With r²SCAN, we obtain for monoclinic ordered HgSe0.375S0.125Te0.5 in C2, no. 5 an energy of mixing ΔE_mix (reference states: Hg2SeTe and Hg2STe, both in space group I-42d) of 0.979 meV/atom.